LiSe₈ (C2) was studied in r²SCAN, where its theoretical band gap equals 0.00 eV.
Within r²SCAN, MoN₂ (P-6m2) (-3% biaxial strain parallel to (0001)) is found to have a lowest optical-branch frequency at the BZ center (negative for an imaginary mode) of 597.8 cm^-1, a direction-averaged lattice contribution to the thermal conductivity at 300 K of 203.1 W/m-K, a lattice contribution to the thermal conductivity normal to the c axis at 300 K of 180.8 W/m-K and a direction-averaged lattice contribution to the thermal conductivity at 300 K with every element isotopically pure of 290.0 W/m-K.
Within GGA-PBEsol, ZrScBa₂O₆ (Fm-3m) is found to have an E_f of -3.17 eV/atom.
Within r²SCAN, HgMgS₂ (R3m) (external pressure of 3 GPa) is found to have a theoretical band gap of 1.24 eV.
L10 PdAu was studied in r²SCAN, where its out-of-plane (c-axis) ρλ product equals 9.185 10⁻¹⁶ Ω m².
Within r²SCAN, InGaAlP3 (P63mc) is found to have a lowest optical-branch frequency at the BZ center (negative for an imaginary mode) of 40.31 cm^-1, a ⟨ε∞⟩ of 8.650 and a long-wavelength index of refraction (isotropic average) of 2.941.
Within r²SCAN, BaRh2GaAs (I4mm) (-1% biaxial strain in the (100) plane) (remark: without LO-TO splitting) is found to have a top zone-centre optical mode of 266 cm^-1.
Within LDA, AgCs₄I₃ (Cmmm) (external pressure of 2 GPa) is found to have a theoretical minimum direct band gap of 2.321 eV.
Within LDA, Al₃In₂P₅ (I-4m2) (external pressure of 3 GPa) is found to have an atomic volume of 21.1 Å3/atom.
HfSe (P-6m2) was studied in PET-OMAD-S (machine-learned potential), where its incompressibility equals 137 GPa.
Within HSE, Pt₄IrCo₅Gd₂ (Immm) (remark: doubtful: the cell isn't fully relaxed) is found to have a net spin moment of 2.16 μB per atom.
OsCsF₆ (R-3m) ([1-100]–[11-20] shear strain: +3.6%) was studied in r²SCAN (remark: without LO-TO splitting), where its top zone-centre optical mode equals 677 cm^-1.